Calculated properties

| formula | system | method | remark | ²⁹Si isotropic hyperfine coupling constant [MHz] | b(²⁹Si) (A∥ = a + 2b) [MHz] |
|---|---|---|---|---|---|
| c-Si | S-Cl pair (S_{Si}–Clᵢ), charge 0, spin 1/2, about Cs symmetry, nucleus: Si with 4 Si at 2.35 to 2.36 Å, 5.57 Å from the atom with the most spin | DD-PBE0 on HSE06 geometries | the isotropic part lacks core polarization | -38.2 | -1.80 |